Simulation summary

HSE06 run on Al₅Ni₄Rh in P4/mmm, (110) facet, film 4.1 angstroms in thickness finished: near-Fermi-level density of states (DOS, window half-width ≈ 0.2 eV) = 0.512 states/eV per atom